Computed values

Compound; System; Method; Remark; Result
bare alpha-quartz SiO₂ (0001) with bridging-oxygen (siloxane) termination; reaction NH3 → NH2* + H* (dissociative adsorption), 1.44 nm² supercell; r²SCAN+rVV10; the saddle may be that of another motion; "ZPE contribution to E_a (from the adsorbed state) -0.06 eV; vibrational zero-point contribution to the saddle-point energy relative to the reactants at infinite separation 0.06 eV"
pristine (1-102) facet of α-Al₂O₃; "etch step *Al + *OH + HF(g) → *Al-F + H2O(g) (HF turning OH into H2O; once the site has reacted with 1 HF), 1.22 nm² surface cell"; r²SCAN+rVV10; -; "zero-point vibrational energy (ZPVE) correction to the barrier height from the adsorbed state -0.04 eV; transition-state ZPVE relative to that of the separated reactants 0.02 eV; zero-point energy term in the adsorption energy of the pre-reaction complex 0.06 eV; ΔE_ZPE (separated reactants → separated products) -0.05 eV"
I-terminated Si(100)-(2×1), one I per dimer atom; etch step (*Si)2(*SiI)SiI + I(g) → Si-I-Si, with the radical bridging the two atoms whose bond has parted (I• breaking the Si-Si back bond), 1.18 nm² surface cell; r²SCAN+rVV10; "includes the strain of a crowded layer; its electronic state is in doubt; the saddle may be that of another motion"; ΔE_ZPE for the barrier measured from the adsorbed state -0.01 eV
(100)-(2×1) Si₀.₅Ge₀.₅ with one Cl on each dimer atom; "etch step (*Ge)GeCl3 + *Ge-Cl → *Ge + *Ge + GeCl4(g) (GeCl4 leaving, with a neighbour's Cl; once the site has reacted with 2 Cl2), Ge site, starting bond distances to Cl/Cl/Cl/Ge = 2.17/2.17/2.18/2.57 Å, 1.22 nm² cell"; r²SCAN+rVV10; "includes the strain of a crowded layer; one random arrangement of the alloy"; "zero-point correction to the activation barrier (from an intermediate) -0.01 eV; zero-point energy correction to the reaction energy, products separated -0.04 eV"
otherwise clean Ge(001)-2×1, strained by −1.5% in its plane; "reaction SiH2Cl* → SiH2* + Cl* (decomposition of an adsorbed fragment; the group's Cl moves to a surface Ge atom that is three or more bonds from its site, and its Si atom bonds to a surface Ge atom that is two bonds from its site) at the two atoms of one dimer (Ge-SiH2Cl and Ge-Cl), 2.48 nm² cell"; r²SCAN+rVV10; the reference surface relaxed to a lower form; ZPE correction to E_a -0.05 eV
clean GaAs(110); "reaction Te(C2H5)2(g) → TeC2H5* + C2H5* (dissociative adsorption; TeC2H5 goes to the Ga atom and C2H5 to the As atom) at two bonded surface atoms (bare Ga and bare As), 1.35 nm² cell"; r²SCAN+rVV10; -; "ZPE(TS) − ZPE(adsorbed state) -0.06 eV; change in the transition-state energy on including ZPE, versus separated reactants -0.04 eV; ZPE shift of the initial-state adsorption energy (before reaction) 0.02 eV; ZPE(product) − ZPE(separated reactants) 0.02 eV"
β-Si₃N₄(0001) terminated with 6.0 NH₂ and 6.0 NH groups per nm²; "reaction N-H* + N-Ta(NH2)4* → (N)2Ta(NH2)3* + NH3 (condensation; following N-H* + TaCl5 → N-TaCl4* + HCl and then N-TaCl4* + NH3 → N-TaCl3(NH2)* + HCl and then N-TaCl3(NH2)* + NH3 → N-TaCl2(NH2)2* + HCl and then N-TaCl2(NH2)2* + NH3 → N-TaCl(NH2)3* + HCl and then N-TaCl(NH2)3* + NH3 → N-Ta(NH2)4* + HCl; the grafted Ta is bonded to one NH of the surface), 1.50 nm² supercell"; r²SCAN+rVV10; -; zero-point vibrational energy correction to the activation barrier -0.02 eV
unpassivated InAs(110) surface; reaction TiCl4 → TiCl3* + Cl* (dissociative adsorption), 1.57 nm² surface cell; r²SCAN+rVV10; -; "ZPE(TS) − ZPE(adsorbed state) 0.00 eV; change in the transition-state energy on including ZPE, versus separated reactants 0.00 eV; ZPE shift of the initial-state adsorption energy (before reaction) 0.01 eV; ZPE(product) − ZPE(separated reactants) 0.00 eV"
F-terminated m-HfO₂(-111) (18.3 F nm⁻²); "ligand transfer F* + Al(CH3)3 → CH3* + AlF(CH3)2, which hands CH3 to a top Hf atom (originally bonded to 5 F and 3 O; already with 1 CH3 in place of as many F), 1.31 nm² surface cell"; r²SCAN+rVV10; "the starting surface has a lower form; the surface is metastable, as it has a lower form"; "ΔE_ZPE for the barrier measured from the adsorbed state 0.04 eV; difference in zero-point vibrational energy between the transition state and the separated reactants 0.08 eV; zero-point energy change upon adsorption prior to reaction 0.04 eV"